DFT results

We ran harmonic transition-state theory on rev-vdW-DF2 on the reaction Mo(PhEt)2* → Mo(cyclo[C(CHCH3)CHCHCHCHCH])(PhEt)* + H* on Mo(110) precovered with 9.1 CO per nm² (1.75 nm² cell, PhEt: ethylbenzene) (remark: this method missed its lab check on clean surfaces' barriers; includes a transfer of charge that depends on the cell, and is probably overstated; may be too fast, as any rise to the separated fragments isn't counted) and found that its log10(k_1/s⁻¹), forward step, T = 200 °C is 7.1, its log10(k_1/s⁻¹), forward step, T = 300 °C is 7.8 and its log10(k_1/s⁻¹), forward step, T = 400 °C is 8.4.